Calculated properties

Ge₅SSe₃Te (R3m) | PET-OMAD-S (machine-learned potential) | bulk modulus 43 GPa
K₂I₃Cl (P1̄) | PET-OMAD-S (machine-learned potential) | elastic Debye temperature 103.0 K